Crystal; Symmetry; Case; Theory; Remark; Result
tetragonal NiSe4Y5; I4/m; (100) face, 8.9 Å film; r2SCAN+rVV10; doubtful: the average over energy may be far from the value at the Fermi level itself, and can even change the other way; DOS within ~0.2 eV of EF 0.660 states/eV per atom
kesterite Cu2S4SnZn; -; point defect Se_Zn, 1 in 4; DFT (PBEsol); -; ΔE_sub 3.10 eV
Au8In; C2/m; (100) surface, 12.9 Å film; HSE12s; doubtful; DOS within ~0.2 eV of EF 0.262 states/eV per atom
Co8Fe5RuNi2; Fmm2; -; HSE12s; -; "DOS within ~0.4 eV of EF 0.276 states/eV per atom; DOS spin polarization near EF -41.27 %; maximum atom-resolved spin moment 3.401 μ_B"
monoclinic Se4Ta2Ti; C2/m; -; DFT (PBEsol); -; ΔHf -0.92 eV/atom
β-Ge2Mo; I4/mmm; point defect Mn_Ge, 10% Mn; OFR2; -; "DOS within ~0.4 eV of EF 0.336 states/eV per atom; DOS spin polarization near EF 29.98 %; net spin magnetisation per cell 3.293 μ_B; maximum atom-resolved spin moment 3.445 μ_B"
trigonal CoNi3Pt2; P-3m1; -; SevenNet-0 (machine-learned potential); -; lowest zone-centre optic mode frequency (negative when imaginary) 43.74 cm^-1
cubic F6Fr2InNa; Fm-3m; (110) face, 12.7 Å film; HISS; -; calculated E_gap 7.79 eV
rhombohedral ordered Hf1.5Zr0.5C; R-3m; point defect Nb_Hf, 1 in 12; r2SCAN+SOC; doubtful: it includes the strain energy of another functional's geometry; ΔE_sub 0.43 eV
ZrFe12; Immm; neutral Fe vacancy (site 3 of 3), 26-atom cell, Fe-rich; DFT (r2SCAN); -; energy of formation 2.16 eV
triclinic Cu4S5Se2Sn2TeZn2; P1; middle pair; MACE-MPA-0+D3(BJ) (machine-learned potential); -; pairwise interaction energy ΔE_int (positive = repulsive) 0.027 eV
stannite CdCu2SiTe4; -; point defect Ru_Cd, 1 in 4; DFT (r2SCAN); -; ΔE_sub 2.42 eV